[r2SCAN] HfMnZn₂ (space group P-6m2): total magnetic moment per atom = 0.5 μ_B/atom
[r2SCAN] AcMnN₂ (space group I-42d): total magnetic moment per atom = 0.0 μ_B/atom